[DFT (r2SCAN)] ScGe in Cmcm, (111) surface: work function = 4.15 eV
[r²SCAN+rVV10] HfSiSe in P4/nmm, (001) surface: work function = 4.80 eV
[DFT-PBE] trinickel tetrasulfide (Ni₃S₄) in P3̄m1, no. 164, (0001) slab, no spin: work function = 5.51 eV
[r²SCAN+rVV10] Na2Pd3Ge in R-3m, (10-11) surface: work function = 2.95 eV
[DFT-PBE] BaNiP in P63/mmc, (11-20) surface, no spin: work function = 2.79 eV
[r²SCAN+rVV10] AuBaSb (0001) in P6₃/mmc, no. 194: work function = 1.40 eV
[DFT (r2SCAN)] LaLiSb (110) in F4̄3m, no. 216: work function = 2.26 eV
[DFT (r2SCAN)] PtNiGe (101) in P4/nmm, no. 129, no spin: work function = 4.85 eV